DFT results

Q: What does r²SCAN+rVV10 give for Nb(S2)(P2S6) (Cmce) (calculated at 300 K)?
A: The median group speed of heat-carrying modes in the direction of best heat conduction is 2.7 km/s and the median relaxation time of heat-carrying phonons along the highest-κ direction is 9.8 ps.

Task: estimate the r2SCAN result for BaGeTeO6 (P-6c2) (calculated at 300 K).
Answer: median v_g of heat-carrying phonons along the direction of lowest κ 2.1 km/s and median lifetime of phonons carrying heat along the worst-conducting direction 22 ps

Q: What does r²SCAN+rVV10 give for GaSe (gallium monoselenide) (C2/m) (calculated at 600 K)?
A: The median group speed of heat-carrying modes in the direction of best heat conduction is 1.6 km/s and the median relaxation time of heat-carrying phonons along the highest-κ direction is 13 ps.

Task: estimate the r²SCAN+rVV10 result for RbCuThS3 (Cmcm) (calculated at 300 K).
Answer: median group speed of heat-carrying modes in the direction of best heat conduction 1.5 km/s and median relaxation time of heat-carrying phonons along the highest-κ direction 9.6 ps

Task: estimate the r2SCAN result for Cu2InGaO4 (P-3m1) (calculated at 300 K).
Answer: median group speed of heat-carrying modes in the direction of best heat conduction 3.4 km/s and median relaxation time of heat-carrying phonons along the highest-κ direction 23 ps

Task: estimate the r2SCAN result for SrCoOSe (P63mc) (calculated at 300 K).
Answer: median v_g of heat-carrying phonons along the direction of lowest κ 1.8 km/s and median lifetime of phonons carrying heat along the worst-conducting direction 12 ps

Task: estimate the r2SCAN result for Ca3Ga2P4 (Pnnm) (calculated at 600 K).
Answer: median v_g of heat-carrying phonons along the direction of lowest κ 2.2 km/s and median lifetime of phonons carrying heat along the worst-conducting direction 6.1 ps

Task: estimate the r2SCAN result for Ba3Mn2S7 (I4/mmm) (at 300 K).
Answer: median v_g of heat-carrying phonons along the direction of lowest κ 1.7 km/s and median lifetime of phonons carrying heat along the worst-conducting direction 4.0 ps